Computed values

Calculations on LuCo$_{3}$ (R$\bar{3}$m) with RPBE yield a Lu spin magnetic moment m$_{s}$ of 0.18 μ_B and a Co spin magnetic moment m$_{s}$ of 1.59 μ_B.